Computed values

With PBE0-D3(BJ), we obtain for the gas-phase reaction ClF3 → ClF2 + F a d_reactant(Cl-F), leaving ligand of 1.694 Å, a cumulative Wiberg-Mayer bond order of the leaving ligand to the remaining fragment of 0.58, a relaxed force constant of the dissociating bond of 309 N/m, a Bader fragment charge of the leaving ligand before dissociation of -0.49 e and an electronic dissociation energy to unrelaxed fragments of 290 kJ/mol.